{"compound": "bare Ru(0001) slab", "system": "reaction C8H18O3P* + H2O → OctPO3H2 + OH* at a full inhibitor layer of octylphosphonic acid (bound by OctPO3H2 → PC8H18O3* + ½ H2; 5.7 per nm²), 1.57 nm² periodic slab model", "method": "RPBE//r2SCAN+rVV10", "remark": "r2SCAN+rVV10 missed its lab check on layers' densities and losses; other bonds change too", "reaction energy (from the separated reactants to the separated products) [eV]": -1.99}
{"compound": "a-SiO₂ surface covered with fluorine at 4.1 atoms/nm²", "system": "reaction F* + Hf(NEtMe)4 → NEtMe* + HfF(NEtMe)3 (Hf(NEtMe)4 = tetrakis(ethylmethylamido)hafnium), 1.45 nm² periodic slab model", "method": "r2SCAN+rVV10", "remark": "not checked against measurements; one patch of a glass that a learned potential made; the slab has a lower form", "reaction energy (from the separated reactants to the adsorbed products) [eV]": -1.27, "reaction energy (from the separated reactants to the separated products) [eV]": -0.68, "desorption energy of the gaseous product [eV]": 0.59}
{"compound": "amorphous HfO₂ at 6.7 OH·nm⁻² bearing the O-Ru(EtCp)* species left when Ru(EtCp)(dmpd) reacts with O-H* and loses its dmpd ligand as Hdmpd", "system": "reaction Ru(EtCp)* + H2 → RuH(EtCp)* + H* (with that H on an atom that held the fragment), 1.19 nm² periodic slab model", "method": "HSE06-D3(BJ)//r2SCAN+rVV10", "remark": "not checked against measurements; one patch of a glass that a learned potential made; the reference surface relaxed to a lower form", "reaction energy (from the separated reactants to the adsorbed products, with the surface annealed) [eV]": 0.31}
{"compound": "bare TiN(100) surface", "system": "reaction Y(MeCp)3 → C18H20Y* + H* (by C-H scission, on the surface's metal atoms; Y(MeCp)3 = tris(methylcyclopentadienyl)yttrium), 1.16 nm² periodic slab model", "method": "r2SCAN+rVV10", "remark": "not checked against measurements", "reaction energy (from the separated reactants to the adsorbed products) [eV]": -1.30}
{"compound": "W(110)-(2×1)-O (0.5 ML, threefold hollow sites)", "system": "reaction Ru(tmm)(CO)3 → Ru(CO)3* + tmm* (Ru(tmm)(CO)3 = tricarbonyl(trimethylenemethane)ruthenium), 1.13 nm² periodic slab model", "method": "r2SCAN+rVV10", "remark": "not checked against measurements", "reaction energy (from the separated reactants to the adsorbed products, with the surface annealed) [eV]": -2.47}
{"compound": "Mo(110)-(2×1)-O (0.5 ML, threefold hollow sites)", "system": "reaction MoCl5 → MoCl4* + Cl* at a full inhibitor layer of butanethiol (bound by BuSH → C4H9S* + ½ H2; 5.0 per nm²), 1.82 nm² periodic slab model", "method": "rev-vdW-DF2//r2SCAN+rVV10", "remark": "not checked against measurements; includes a rearrangement of the surface", "reaction energy (from the separated reactants to the adsorbed products) [eV]": -0.45}
{"compound": "Si(100)-(2×1), with one H on each dimer atom, carrying the product of Si-H* + Ru(tmm)(CO)3 → Si-Ru(CO)3(tmm·H)*", "system": "reaction Ru(CO)3(tmm·H)* + H2 → Ru(CO)2(tmm·H)(H2)* + CO, 1.18 nm² periodic slab model", "method": "optB88-vdW//r2SCAN+rVV10", "remark": "not checked against measurements; the precursor's own reaction is doubtful", "reaction energy (from the separated reactants to the separated products) [eV]": 1.17}
{"compound": "bare Cu(111) slab", "system": "reaction C2H5S* → C2H4 + SH* at a full inhibitor layer of diethyl disulfide (bound by Et2S2 → 2 C2H5S*; 2.7 per nm²), 1.48 nm² periodic slab model", "method": "RPBE//r2SCAN+rVV10", "remark": "r2SCAN+rVV10 missed its lab check on layers' densities and losses", "reaction energy (to the separated products) [eV]": 0.54}